Simulation summary

Compound, Symmetry, Theory, Remark, Top optical phonon [cm⁻¹]
ordered Zr0.5Ti0.5Si, Pmc21, PET-OMat-S (machine-learned potential), without LO-TO splitting, 416